DFT results

Si: the Si(001) surface with 2 B and 4 H added, structure 787728 by r²SCAN -> energy from the start -4.66 eV
m-HfO$_2$ supercell with 1 extra Al, 1 missing Hf and 2 missing O (net charge +1, configuration 042237) by PBEsol -> energy from the start 0.03 eV